Calculated properties

Compound & Symmetry & Case & Theory & Remark & Result \\
\hline
AlTa$_{3}$C$_{2}$ MAX phase & - & under biaxial strain of +2% in the (0001) plane, other dimensions fixed & r2SCAN & - & density of states within about 0.4 eV of the Fermi level 0.236 states/eV per atom \\
Al$_{2}$CuRu & P4/mmm & (100) plane strained biaxially by -1% & PBEsol & without LO-TO splitting & highest zone-center phonon frequency 432 cm⁻¹ \\